{"compound": "one calcium atom on an unsupported InSe monolayer with one selenium vacancy on the upper side", "method": "rev-vdW-DF2 on r2SCAN+rVV10 geometries", "remark": "the same calculation in r2SCAN+rVV10 missed its lab check", "transition-state energy relative to the isolated atom, for passage through the sheet [eV]": -1.34, "transition-state energy of through-layer migration, adatom on the pristine layer as reference [eV]": 0.31}
{"compound": "one Cl atom + pristine 1L-MoS2 (1H phase, no substrate)", "method": "rev-vdW-DF2 on r2SCAN+rVV10 geometries", "remark": "r2SCAN+rVV10 missed the one such barrier measured; bonds of the sheet break open; new bonds form within the sheet; partly strain, at r2SCAN+rVV10's lattice constant", "energy of the penetration transition state with respect to the isolated atom [eV]": 6.59, "energy relative to ½ Cl2 at the transition state for passing through [eV]": 8.01}
{"compound": "lone N atom on free-standing 2D h-BN with a 6-atom ring vacancy, the pore rim of 6 atoms each carrying one H", "method": "r2SCAN+rVV10", "remark": "r2SCAN+rVV10 missed the one such barrier measured; changing places with one of the sheet's atoms may be far easier", "energy of the penetration transition state with respect to the isolated atom [eV]": 0.56, "energy relative to ½ N2 at the transition state for passing through [eV]": 5.34, "relative energy of the penetration transition state, pristine-sheet adatom reference [eV]": 0.74}
{"compound": "one Cr atom on free-standing pristine monolayer 1H-WSe2, at 6% biaxial tension", "method": "RPBE on r2SCAN+rVV10 geometries", "remark": "the same calculation in r2SCAN+rVV10 missed its lab check; the top is a crossing of two electronic states", "transition-state energy relative to the isolated atom, for passage through the sheet [eV]": -0.02}